## Ni(CH3N(CH3)CH2C(CH3)O)(dmap) adsorbed on Al-terminated Ni2Al3(10-11), dmap: 1-dimethylamino-2-propoxide
rev-vdW-DF2 results
remark: a bond is so stretched that an adsorbate may be little more than its pieces
nearest-neighbour Ni_ads–Al_surf distance: 2.33 Å
nearest-neighbour O_ads–Al_surf distance: 1.83 Å
nearest-neighbour N_ads–Al_surf distance: 2.27 Å
nearest-neighbour C_ads–Al_surf distance: 2.09 Å
longest C-C bond length in the adsorbate: 1.55 Å
max. C-O bond length (adsorbate): 1.49 Å